Computed values

| formula | space group | system | functional | surface energy γ [J m⁻²] | observed |
|---|---|---|---|---|---|
| ω-Ti (11-20) | - | 6.8 Å thick film | spline MEAM (force field) | 1.6 | Ti (P63/mmc): mean surface energy 1.7 J/m² |
| orthorhombic Ga2AlPAs2 (010) | Imm2, No. 44 | 8.0 Å thick film | PET-MAD-S 1.6 (machine-learned potential) | 0.8 | - |
| orthorhombic TaMo4 (010) | Fmmm, No. 69 | 9.1 Å thick film | GGA-PBE | 2.7 | - |
| trigonal Mg6S3Te2Se (10-10) | P31m, No. 157 | 12.8 Å thick film | GGA-PBE | 0.3 | - |